Within optB88-vdW//r²SCAN+rVV10, the reaction MoCl5 → MoCl4* + Cl* at a full inhibitor layer of acetylacetone (enol) (bound by Hacac → C5H7O2* + ½ H2; 3.4 per nm²) on bare TiN(100) (1.78 nm² cell) (remark: not checked against measurements; a product has no bond to the surface, and might desorb) is found to have a reaction energy before product desorption, relative to the separated reactants of -1.79 eV.

Within rev-vdW-DF2, CH3C* dissociation into CH3* and C* on the Al-terminated Al3Ta(110) surface (remark: not checked against measurements) is found to have a surface reaction energy ΔE, each adsorbate in its own cell of 0.87 eV.

the reaction Ir(MeCp)(chd)* + O* → Ir(cyclo[CH2CHCHCHCHCH])(MeCp)* + OH* on Ir(111) (chd: 1,3-cyclohexadiene) was studied in r²SCAN+rVV10//rev-vdW-DF2 (remark: this method puts whole depositions too far uphill), where its surface reaction energy ΔE, each adsorbate in its own cell equals -2.87 eV.

decomposition of adsorbed Al(CH3)3F to adsorbed Al(CH3)2F and adsorbed CH3 on the Mo(321) surface was studied in rev-vdW-DF2 (remark: this method puts whole depositions too far uphill; a bond is so stretched that an adsorbate may be little more than its pieces), where its surface reaction energy ΔE, each adsorbate in its own cell equals -1.26 eV.

Within rev-vdW-DF2, the reaction SiHCl3* → SiCl3* + H* on Si-terminated tetragonal MoSi2(112) precovered with 12.1 O per nm² (1.24 nm² cell) (remark: not checked against measurements; the surface itself rearranges; the layer rearranges into a lower form than its reference; the layer has a lower arrangement that the search missed; may include a further rebuilding of the surface) is found to have a surface reaction energy ΔE, each adsorbate in its own cell of -0.36 eV.

the reaction Si2H6* → 2 SiH3* on Si-terminated NiSi2(111) was studied in rev-vdW-DF2 (remark: not checked against measurements), where its surface reaction energy ΔE, each adsorbate in its own cell equals -1.05 eV.

Within RPBE//rev-vdW-DF2, the decomposition of the PH adsorbate to H and P adatoms on ruthenium (0001) (remark: not checked against measurements) is found to have a surface reaction energy ΔE, each adsorbate in its own cell of -0.51 eV.

The reaction Hf(NMe2)4 → C8H23HfN4* + H* (by C-H scission; Hf(NMe2)4 = tetrakis(dimethylamido)hafnium) at a full inhibitor layer of aniline (bound by aniline → C6H6N* + ½ H2; 2.0 per nm²), less one molecule per cell, on bare W(110) (1.48 nm² cell) was studied in rev-vdW-DF2//r²SCAN+rVV10 (remark: not checked against measurements), where its reaction energy before product desorption, relative to the separated reactants equals -3.18 eV.

Within r²SCAN+rVV10//rev-vdW-DF2, the SiCl3N(CH3)2* → N(CH3)2* + SiCl3* reaction on silicon-terminated IrSi(011) (axes b < a < c) (remark: not checked against measurements) is found to have a surface reaction energy ΔE, each adsorbate in its own cell of -1.08 eV.

The etch step H(g) → H (on the site's neighbour Si), with the surface's Ge-Si parted (the first reaction of H• near the Si-Si back bond of (*GeF)(*Si)2SiF) on Si0.5Ge0.5(100)(2×1) with two F per dimer (one on each atom) (at a site with one Si that starts bonded to Si at 2.35, Ge at 2.40, Ge at 2.40 and Ge at 2.40 Å, 1.22 nm² cell) was studied in RPBE//r²SCAN+rVV10 (remark: not checked against measurements; one random arrangement of the alloy), where its reaction energy from separated reactants to product equals -1.15 eV.

the elementary step CCHCHCHCHC* + O* → CCHCHCCHC* + OH* on Rh(111) was studied in optB88-vdW//rev-vdW-DF2 (remark: not checked against measurements), where its surface reaction energy ΔE, each adsorbate in its own cell equals 0.54 eV.

Within optB88-vdW//rev-vdW-DF2, the reaction Al(acac)* → Al* + acac* on Al/Ni-terminated NiAl(110) (acac: acetylacetonate) (remark: this method puts whole depositions too far uphill) is found to have a surface reaction energy ΔE, each adsorbate in its own cell of 1.43 eV.

Within r²SCAN+rVV10, the reaction O-H* + HfCp2Me2 → O-Hf(C5H5)Me2* + CpH (HfCp2Me2 = bis(cyclopentadienyl)dimethylhafnium) on amorphous HfO2 with 6.7×10¹⁴ OH/cm² (1.19 nm² cell) (remark: not checked against measurements; one patch of a glass that a learned potential made) is found to have a reaction energy before product desorption, relative to the separated reactants of -1.03 eV, an energy of the separated products relative to the separated reactants of -0.52 eV and an energy of desorption of the volatile product of 0.51 eV.

Within optB88-vdW//rev-vdW-DF2, CH3C* dissociation to CH2C* + H* on the CoSi(100) surface exposing both Co and Si (remark: not checked against measurements) is found to have a surface reaction energy ΔE, each adsorbate in its own cell of 0.41 eV.

the reaction Mo(HN(CH3)2)(N(CH3)2)2N* → Mo(N(CH3)2)2N* + HN(CH3)2* on Mo/N-terminated β-Mo2N(001) was studied in r²SCAN+rVV10//rev-vdW-DF2 (remark: this method puts whole depositions too far uphill), where its surface reaction energy ΔE, each adsorbate in its own cell equals -0.33 eV.

Within HSE06-D3(BJ)//r²SCAN+rVV10, the reaction O-H* + RuCpEt(CO)2 → O-RuEt(CO)2* + CpH (RuCpEt(CO)2 = dicarbonyl(cyclopentadienyl)(ethyl)ruthenium) at a full inhibitor layer of (dimethylamino)trimethylsilane (bound by SiMe3(NMe2) + H* → SiC3H9* + C2H7N; 2.8 per nm²) on amorphous SiO2 with 4.1×10¹⁴ OH/cm² (1.45 nm² cell) (remark: not checked against measurements; one patch of a glass that a learned potential made; the slab has a lower form) is found to have a reaction energy before product desorption, relative to the separated reactants of 2.35 eV.

Within RPBE//r²SCAN+rVV10, the etch step (*N)2(*NH)SiF + HF(g) → (*N)2SiF2 + *NH2 (HF breaking the Si-N back bond (to *NH), with a neighbouring group of the surface as the proton's relay) on amorphous Si3N4 with 4.3 NH2 and 4.3 NH per nm² (at the Si that starts bonded to F at 1.61, N at 1.70, N at 1.78 and N at 1.82 Å, whose 1.70 Å bond breaks, 1.16 nm² cell) (remark: not checked against measurements; one patch of a glass that a learned potential made; one site of one small amorphous model; other bonds change too; the surface is metastable, as it has a lower form) is found to have an energy of reaction from isolated reactants to product at the most favorable site sampled of 1.63 eV.

Within ωB97M-V//r²SCAN+rVV10 with a CCSD(T) cluster correction, the etch step (*Si)GeH(OH)2 → *SiH + Ge(OH)2(g) (Ge(OH)2 leaving) on Si(111) capped by a monolayer of H, one on each topmost Si (1.15 nm² cell) (remark: r2SCAN+rVV10 missed its lab check on desorption) is found to have a ΔE to the separated products of 0.68 eV and an E_des(product) of 0.21 eV.

the elementary step TaI5* + SiI3* → TaI4* + SiI4* on Si-terminated TaSi2(10-12) was studied in r²SCAN+rVV10//rev-vdW-DF2 (remark: this method puts whole depositions too far uphill), where its surface reaction energy ΔE, each adsorbate in its own cell equals 0.29 eV.

The reaction O-H* + (O)2Ti(OiPr)2* → (O)3Ti(OiPr)* + iPrOH (later ligand exchange; following O-H* + Ti(OiPr)4 → O-Ti(OiPr)3* + iPrOH and then O-H* + O-Ti(OiPr)3* → (O)2Ti(OiPr)2* + iPrOH; the grafted Ti is bonded to two O of the surface) on hydroxylated anatase TiO2(001), with 4.7 terminal OH per nm² (1.28 nm² cell) was studied in HSE06-D3(BJ)//r²SCAN+rVV10 (remark: not checked against measurements; may be largely strain), where its E_rxn to fully separated products equals 1.17 eV, its ΔE(ads. products), pre-desorption reaction energy equals 0.42 eV and its energy required to desorb the gaseous product equals 0.75 eV.

Within r²SCAN+rVV10, the reaction Sn (adatom) + Ge (top layer) → Sn (top layer) + Ge (adatom) (an adatom's exchange into the top layer) on clean Si(001)-2×1, with its top layer of Ge (2.36 nm² cell) (remark: not checked against measurements) is found to have an energy of reaction of 0.41 eV and a reaction energy for forming the product at the most favorable site found of 0.20 eV.

Within optB88-vdW//rev-vdW-DF2, the reaction Ta((CH3)3CN)(N(CH3)2)2(NH3)* → Ta((CH3)3CN)(N(CH3)2)2* + NH3* on N-terminated ε-TaN(10-11) (remark: this method puts whole depositions too far uphill) is found to have a surface reaction energy ΔE, each adsorbate in its own cell of -1.35 eV.

Within optB88-vdW//rev-vdW-DF2, the reaction H2O* + O* → 2 OH* on Ru/Si-terminated CsCl-type RuSi(110) (remark: not checked against measurements) is found to have a surface reaction energy ΔE, each adsorbate in its own cell of -0.41 eV.

Within PBE0-D3(BJ) on r²SCAN+rVV10 geometries, the reaction Si-O + NH3 → Si-NH2 + H-O of one molecule with one Si-O bond in organosilicate glass (SiCOH) with 25% of its bridges as Si-CH2-Si (Si32C16O48H32 model) (at one 1.62 Å bond picked for a low transition state, with the attacked Si bonded to 4 O, and the leaving O to 2 Si at an angle of 135° to the bond) (remark: the same calculation in r2SCAN+rVV10 missed its lab check on reaction energies; the glass is a bond-switching model) is found to have a reaction energy ΔE referenced to the isolated molecule and the bare glass, negative if favorable of 0.31 eV.

the reaction CH2NH* → CH2N* + H* on Al-terminated γ-TiAl(110) was studied in optB88-vdW//rev-vdW-DF2 (remark: not checked against measurements), where its surface reaction energy ΔE, each adsorbate in its own cell equals -1.12 eV.

The reaction [C2H3O2]* + MoCp2H2 → H* + [C2H3O2]MoH(C5H5)2* (MoCp2H2 = bis(cyclopentadienyl)dihydridomolybdenum) at a full inhibitor layer of acetic acid (bound by AcOH + OH* → C2H3O2* + H2O; 5.4 per nm²) on amorphous Al2O3 with 7.2×10¹⁴ OH/cm² (1.11 nm² cell) was studied in r²SCAN+rVV10 (remark: not checked against measurements; one patch of a glass that a learned potential made; other bonds change too; the reference layer relaxed to a lower form; the slab has a lower form), where its reaction energy before product desorption, relative to the separated reactants equals 1.33 eV.

Within RPBE//rev-vdW-DF2, the reaction Mo(N(CH3)2)4* → Mo(N(CH3)2)3* + N(CH3)2* on Si-terminated Mo3Si(110) (remark: this method puts whole depositions too far uphill; an adsorbed state has a lower form, perhaps behind a barrier) is found to have a surface reaction energy ΔE, each adsorbate in its own cell of -1.55 eV.

the loss of the acetylacetonate ligand from Al(CH3CH(CH2)CH3)(acac)* to give Al(CH3CH(CH2)CH3)* and acac* on Al/Co-terminated CoAl(110) (acac: acetylacetonate) was studied in r²SCAN+rVV10//rev-vdW-DF2 (remark: this method puts whole depositions too far uphill; the program warned about an electronic state; the slab's lower magnetic state isn't used), where its surface reaction energy ΔE, each adsorbate in its own cell equals 0.42 eV.

The reaction Si-N + CH3OH → Si-OCH3 + H-N of one molecule with one Si-N bond in hydrogenated amorphous silicon carbon nitride (SiCN:H) with 39 at.% H (model composition Si36N22C28H54) (mean over 3 typical bonds) was studied in PBE0-D3(BJ) on r²SCAN+rVV10 geometries (remark: the same calculation in r2SCAN+rVV10 missed its lab check on reaction energies; the glass is a bond-switching model; at some sites the attacked bond doesn't fully break), where its reaction energy ΔE referenced to the isolated molecule and the bare glass, negative if favorable equals 0.95 eV.

Within RPBE//rev-vdW-DF2, the CH3CH* → CH3* + CH* reaction on silicon-terminated PtSi(011) (axes b < a < c) (remark: not checked against measurements; the surface itself rearranges) is found to have a surface reaction energy ΔE, each adsorbate in its own cell of -0.08 eV.

C2H2* → CHC* + H* on Al-terminated θ-CuAl2(001) with 13.7 O/nm² preadsorbed (1.46 nm² cell) was studied in r²SCAN+rVV10//rev-vdW-DF2 (remark: not checked against measurements; the surface itself rearranges; the layer rearranges into a lower form than its reference; an adsorbed state may be short-lived; the layer has a lower arrangement that the search missed; may include a further rebuilding of the surface), where its surface reaction energy ΔE, each adsorbate in its own cell equals 0.12 eV.

Within RPBE//rev-vdW-DF2, the reaction SiBr3CH3* → SiBr3* + CH3* on Si-terminated C54-TiSi2(111) (remark: not checked against measurements) is found to have a surface reaction energy ΔE, each adsorbate in its own cell of 0.12 eV.